crystal	space group	system	method	density of states within about 0.4 eV of the Fermi level [states/eV per atom]
SrNbO3	C2/m, No. 12	F-for-O substitution (4-fold site), substituted fraction x = 1/18	DFT (PBEsol)	0.253
ZrMn4Al8	I4/mmm	Ga substituting for Al (14-fold site), 12.5% Ga	DFT (PBEsol)	0.677
Pt7PdGeSi7	Pm, No. 6	neutral Pt monovacancy (site 5 of 7), 32 atoms/cell	DFT (PBE)	0.250
LiFeP	P4/nmm, No. 129	-	DFT (PBEsol)	0.548
W2SeTe3	Pm, No. 6	-	r2SCAN meta-GGA	0.223
Ti2CN	R-3m, No. 166	B-for-C substitution, substituted fraction x = 1/7	vdW-DF-C09	0.293
NbWSe4	-	sheet	DFT (PBEsol)	0.527
NiSi2	Fm-3m	neutral Si-on-Ni antisite, 24-atom cell	DFT-LDA	0.289